## orthorhombic ZnGeAsP (I212121), (1+1) SL
mBJ results
electron effective mass m*: 0.25 m_e

## In2SeS, 2D sheet, parallel-stacked bilayer, Se on top of S
r2SCAN+rVV10 results
remark: doubtful
conduction band minimum below the vacuum level: 4.68 eV

## WSSe, 2D sheet, parallel-stacked bilayer, S on top of W
LDA results
remark: doubtful
IP: 4.63 eV

## TaS2, sheet, two layers, turned 180°, S over Ta
PBE+D3(BJ) results
workfunction: 5.92 eV

## WSeTe, 2D sheet, bilayer, one layer rotated by 180°, Te directly above Se
PBE+D3(BJ) results
remark: doubtful
IP: 5.25 eV

## HfZrTaNbSe8 (P2/m), 1 + 1 superlattice
r2SCAN+D3(BJ) results
calculated band gap: 0.00 eV

## stannic oxide (SnO2), 2D sheet, parallel-stacked bilayer with O directly above non-interfacial O
HSEsol results
conduction band minimum below the vacuum level: 5.84 eV

## tetragonal Cu4PtNiCo2 (P4mm), (1+1) SL
PBE results
formation enthalpy: 0.03 eV/atom